First-principles data

lithium iron bromide (Li$_2$FeBr$_4$) (Cmmm), (1 1 0)-oriented surface, half a layer of Li termination above 2 Br
functional: r2SCAN+U
outer atoms move out from slab middle (Li): -0.68 Å

Pr4NS3Cl3 (P63mc), (21-30) surface, ending in Cl (out of SCl) over SCl (out of PrNSCl), half a plane of Pr, half a plane of Pr, SCl, half a plane of Pr, PrN (out of PrNSCl), S (out of SCl) and SCl
functional: r²SCAN
outer atoms move out from slab middle (Cl): -0.07 Å

Tb$_3$Si$_2$S$_8$I(0 0 1) slab (C2/c), Si termination above S
functional: r²SCAN
outer atoms move out from slab middle (Si): -0.10 Å

Ho$_2$Cu$_2$In intermetallic (P4/mbm), (1 1 0)-oriented surface, half a layer of In termination above Ho
functional: r²SCAN
outer atoms move out from slab middle (In): -0.19 Å

NaYbS2 (R-3m), (10-11) surface, ending in half a plane of S over half a plane of Yb, half a plane of S and Na
functional: r²SCAN
outer atoms move out from slab middle (S): -0.16 Å

ScYGeO$_5$(1 1 -2) slab (C2/c), O termination above O and O
functional: r²SCAN
outer atoms move out from slab middle (O): -0.09 Å

cobalt(II) orthoborate (Co$_3$(BO$_3$)$_2$) (Pnnm), (0 0 1)-oriented surface, Co termination above 2 O
functional: r2SCAN+U
outer atoms move out from slab middle (Co): -0.29 Å

YFeSi (P4/nmm), (001) surface, ending in Y over Si
functional: r²SCAN
outer atoms move out from slab middle (Y): -0.06 Å

Se2O5 (P21/c), (100) surface, ending in 2 O over 3 O
functional: r2SCAN+rVV10
outer atoms move out from slab middle (O): 0.04 Å

Co3Ga (Fm-3m), (110) surface, ending in Co3Ga over Co3Ga
functional: r²SCAN
outer atoms move out from slab middle (Co): -0.07 Å
outer atoms move out from slab middle (Ga): 0.17 Å

NiIr intermetallic (C2/m), (0 0 1)-oriented surface, Ni termination above Ir
functional: r²SCAN
outer atoms move out from slab middle (Ni): -0.14 Å

MgSiTeO$_6$(10-12) slab (P-31c), 2 O termination above O
functional: r²SCAN
outer atoms move out from slab middle (O): -0.03 Å

calcium niobium oxide (CaNb$_3$O$_8$) (Cm), (0 1 0)-oriented surface, CaNb$_3$O$_8$ termination above CaNb$_3$O$_8$
functional: r²SCAN
outer atoms move out from slab middle (Nb): -0.08 Å
outer atoms move out from slab middle (Ca): 0.26 Å

Rh$_2$CoSn intermetallic (I4/mmm), (1 1 2)-oriented surface, Rh$_2$CoSn termination above Rh$_2$CoSn
functional: r²SCAN
outer atoms move out from slab middle (Co): -0.04 Å
outer atoms move out from slab middle (Rh): -0.14 Å
outer atoms move out from slab middle (Sn): 0.17 Å

zirconium cobalt silicide (ZrCo$_2$Si$_2$) (I4/mmm), (1 0 1)-oriented surface, half a layer of Zr termination above Co
functional: r²SCAN
outer atoms move out from slab middle (Zr): -0.31 Å

hexagonal nickel monoselenide(10-11) slab, half a layer of Ni termination above Se
functional: r²SCAN
outer atoms move out from slab middle (Ni): -1.29 Å

HfSe (P-6m2), (0001) surface, ending in half a plane of Se over Hf
functional: r²SCAN
outer atoms move out from slab middle (Se): -0.04 Å

magnesium molybdenum silicide (MgMo$_2$Si$_2$) (P4/mbm), (0 0 1)-oriented surface, half a layer of MgSi$_2$ termination above 2 Mo
functional: r²SCAN
outer atoms move out from slab middle (Mg): -0.19 Å
outer atoms move out from slab middle (Si): -0.15 Å

Mn3C2 (R-3c), (0001) surface, ending in C over 3 Mn
functional: r²SCAN
outer atoms move out from slab middle (C): -0.11 Å

rock salt gadolinium monotelluride(1 1 0) slab, GdTe termination above GdTe
functional: r2SCAN+rVV10
outer atoms move out from slab middle (Gd): -0.29 Å
outer atoms move out from slab middle (Te): 0.18 Å

TiAsSe(0 1 1) slab (Immm), Se termination above As
functional: r²SCAN
outer atoms move out from slab middle (Se): 0.22 Å

disilver carbonate (Ag$_2$CO$_3$) (P2$_1$/m), (1 0 0)-oriented surface, 2 O termination above 2 Ag
functional: r²SCAN
outer atoms move out from slab middle (O): 0.03 Å

Y3BiO3 (C2/m), (001) surface, ending in Y over O
functional: r²SCAN
outer atoms move out from slab middle (Y): -0.38 Å

titanium germanide (Ti$_2$Ge) (P-62m), (10-10)-oriented surface, Ti termination above Ge, Ti and Ti$_2$Ge
functional: r²SCAN
outer atoms move out from slab middle (Ti): -0.25 Å

C7H7LaN2O8 (P-1), (11-2) surface, ending in H (out of H2O2) over HO (out of H2O), H (out of H2O), H, HO2 (out of H2O2) and H
functional: r2SCAN+rVV10
outer atoms move out from slab middle (H): 0.12 Å

yttrium nickel arsenide (Y$_2$NiAs$_2$) (P6$_3$/mmc), (10-14)-oriented surface, As termination above Y
functional: r²SCAN
outer atoms move out from slab middle (As): -0.14 Å

ordered Ta$_{0.5}$Nb$_{2.5}$C$_2$(1 0 0) slab (C2/m), Nb$_2$C termination above TaNbC$_2$
functional: r²SCAN
outer atoms move out from slab middle (Nb): -0.10 Å
outer atoms move out from slab middle (C): 0.09 Å

chromium iridium boride (Cr$_2$IrB$_2$) (Pnnm), (0 1 0)-oriented surface, B termination above Ir
functional: r²SCAN
outer atoms move out from slab middle (B): -0.16 Å

T′-PdLa$_2$O$_4$(1 0 1) slab, half a layer of O termination above La
functional: r²SCAN
outer atoms move out from slab middle (O): -0.14 Å

dinickel orthosilicate spinel(1 1 0) slab, half a layer of NiO$_2$ termination above NiSiO$_2$
functional: r2SCAN+U
outer atoms move out from slab middle (O): -0.06 Å
outer atoms move out from slab middle (Ni): -0.02 Å

vacancy-ordered double perovskite Cs2PtCl6 (Fm-3m, #225), (110) slab, terminated by 2 Cl over Cs2PtCl2
functional: r2SCAN+rVV10
outer atoms move out from slab middle (Cl): -0.04 Å

AuSn intermetallic (Pnma), (1 0 0)-oriented surface, Sn termination above Au
functional: r²SCAN
outer atoms move out from slab middle (Sn): -0.07 Å